Simulation summary

chromium thiophosphate (C2/m), spin polarization neglected | rev-vdW-DF2 | energy difference ΔE relative to the ferromagnetically initialised solution: 479.2 meV per Cr atom
C5 Cr2 Hf2 Nb1 (R3m), spin polarization neglected | DFT-PBE (remark: doubtful) | energy difference ΔE relative to the ferromagnetically initialised solution: 111.2 meV per Cr atom
Cr2CN (R-3m), no spin | DFT-PBEsol (remark: doubtful: it includes the strain energy of another functional's geometry) | energy difference ΔE relative to the ferromagnetically initialised solution: 75.57 meV per Cr atom
NiAs-type chromium antimonide, spin polarization neglected | SCAN (remark: doubtful: it includes the strain energy of another functional's geometry) | energy difference ΔE relative to the ferromagnetically initialised solution: 995.2 meV per Cr atom
chromium ditelluride (Pa-3), ferromagnetic (001) planes stacked antiferromagnetically | revPBE (remark: doubtful: it includes the strain energy of another functional's geometry) | energy difference ΔE relative to the ferromagnetically initialised solution: 56.00 meV per Cr atom
CrTaO4 (Pmn21), spins alternating (001) planes | DFT (r2SCAN) (remark: doubtful: it includes the strain energy of another functional's geometry) | energy difference ΔE relative to the ferromagnetically initialised solution: 4.19 meV per Cr atom
inverse trirutile Cr2WO6, spin polarization neglected | DFT-PBE (remark: doubtful: it includes the strain energy of another functional's geometry) | energy difference ΔE relative to the ferromagnetically initialised solution: 1003 meV per Cr atom
Cr1 N2 Nb1 (P-6m2), spin polarization neglected | DFT-PBE (remark: doubtful: it includes the strain energy of another functional's geometry) | energy difference ΔE relative to the ferromagnetically initialised solution: 7.03 meV per Cr atom
spinel CdCr2S4 (Fd-3m), no spin | LAK (remark: doubtful: it includes the strain energy of another functional's geometry) | energy difference ΔE relative to the ferromagnetically initialised solution: 2589 meV per Cr atom
CrSBr (Pmmn), no spin | DFT (LDA) (remark: doubtful: it includes the strain energy of another functional's geometry) | energy difference ΔE relative to the ferromagnetically initialised solution: 619.6 meV per Cr atom
ordered K0.5Na0.5CrSe2 (C2/m), spin polarization neglected | WC (remark: doubtful: it includes the strain energy of another functional's geometry) | energy difference ΔE relative to the ferromagnetically initialised solution: 864.7 meV per Cr atom
KCrS2 (R-3m), no spin | WC (remark: doubtful: it includes the strain energy of another functional's geometry) | energy difference ΔE relative to the ferromagnetically initialised solution: 1301 meV per Cr atom